Simulation summary

compound & case & theory & remark & ¹⁷O quadrupole coupling C_Q (eQV_zz/h) [MHz] & EFG tensor asymmetry \\
\hline
non-crystalline In-Ga oxide of metal composition In:Ga = 1:2 & O atom (bonded to 3 Ga at 1.86 to 2.00 Å), defect-free quenched configuration #5 & DFT (r2SCAN) & such values missed their lab check; a learned potential made the glass & 4.13 & 0.64 \\
amorphous In-Ga oxide (In:Ga = 1:5) & O atom (bonded to 3 Ga at 1.82 to 1.89 Å) (the lower in coupling of 2 such), defect-free, quenched sample 8 & DFT (r2SCAN) & such values missed their lab check; a learned potential made the glass & 4.88 & 0.10 \\